When SrCa7Sb8S16F8 (space group P1) is calculated with r2SCAN, the ε∞ (r2SCAN) is 8.07.
When orthorhombic Be3TeSe2 (space group Imm2) is calculated with r2SCAN, the ε∞ (r2SCAN) is 6.09.
We ran r2SCAN on rhombohedral TlPt2Fe6LaSb24 (space group R-3) and found that its ε∞ (r2SCAN) is 29.35.
We ran r2SCAN on triclinic yttrium zirconate (space group P-1) and found that its ε∞ (r2SCAN) is 4.26.
When hexagonal ordered Ga0.5Al0.5Te (space group P63mc) is calculated with r2SCAN, the ε∞ (r2SCAN) is 7.71.
When cubic PbCs4Si3 (space group P-43n) is calculated with r2SCAN, the ε∞ (r2SCAN) is 5.76.
When tetragonal zinc tin phosphide (space group P-4m2) is calculated with r2SCAN, the ε∞ (r2SCAN) is 10.66. Experiment gives ZnSnP2 (sphalerite, F-43m) an electronic permittivity of 8.3.
When monoclinic ordered ZnGe0.5Si0.5N2 (space group P21) is calculated with r2SCAN, the ε∞ (r2SCAN) is 5.11.
When monoclinic barium selenite (space group Cc) is calculated with r2SCAN, the ε∞ (r2SCAN) is 3.48.
We ran r2SCAN on LiLaAlSbO6 (space group P312) and found that its ε∞ (r2SCAN) is 3.67.
We ran r2SCAN on rhombohedral Pa3AgN4S2 (space group R3m) and found that its ε∞ (r2SCAN) is 9.15.
We ran r2SCAN on tetragonal ordered Hg0.75Zn0.25Au2O4 (space group P-4m2) and found that its ε∞ (r2SCAN) is 6.21.
We ran r2SCAN on trigonal Al13ScN14 (space group P3) and found that its ε∞ (r2SCAN) is 4.38.
When tetragonal copper indium telluride (space group I-42d) is calculated with r2SCAN, the ε∞ (r2SCAN) is 11.76. When it is measured, the electronic permittivity is 9.3.
We ran r2SCAN on rhombohedral WSnZnBaO6 (space group R3m) and found that its ε∞ (r2SCAN) is 4.82.
When monoclinic GaHg2Te3I (space group Cm) is calculated with r2SCAN, the ε∞ (r2SCAN) is 8.53.
When GaSi4C4N (space group R3m) is calculated with r2SCAN, the ε∞ (r2SCAN) is 6.32.
We ran r2SCAN on tetragonal GaZn2AgSe4 (space group I-4) and found that its ε∞ (r2SCAN) is 7.19.
When c-silicon is calculated with r2SCAN, the ε∞ (r2SCAN) is 11.71. In experiments on it, the electronic permittivity is 11.9 (300 K).
When tetragonal In2TeSe4 (space group I4/m) is calculated with r2SCAN, the ε∞ (r2SCAN) is 9.05.
When BaSr3Sc2Ga2O10 (space group Ama2) is calculated with r2SCAN, the ε∞ (r2SCAN) is 3.53.
When GaSbSeS2 (space group Cmc21) is calculated with r2SCAN, the ε∞ (r2SCAN) is 8.11.
We ran r2SCAN on SrIn2Se2S2 (space group F222) and found that its ε∞ (r2SCAN) is 5.65.
When HgGaAlSiAs4 (space group I-4) is calculated with r2SCAN, the ε∞ (r2SCAN) is 12.12.
We ran r2SCAN on orthorhombic Cs2TeSe2 (space group Cmc21) and found that its ε∞ (r2SCAN) is 5.68.
We ran r2SCAN on hexagonal BiBaK (space group P63/mmc) and found that its ε∞ (r2SCAN) is 8.75.
When InGa2P3 (space group Cmc21) is calculated with r2SCAN, the ε∞ (r2SCAN) is 9.26.
When rhombohedral ordered Cs14Hg0.5Zn3.5P7 (space group R-3) is calculated with r2SCAN, the ε∞ (r2SCAN) is 4.89.
We ran r2SCAN on tetragonal Ca4Sb2S (space group I-42d) and found that its ε∞ (r2SCAN) is 8.08.
When Cu3TaTe4 (space group P-43m) is calculated with r2SCAN, the ε∞ (r2SCAN) is 8.87.
When rhombohedral Sn2CdSrO6 (space group R3) is calculated with r2SCAN, the ε∞ (r2SCAN) is 3.95.
When CsSrAsO3 (space group P213) is calculated with r2SCAN, the ε∞ (r2SCAN) is 2.89.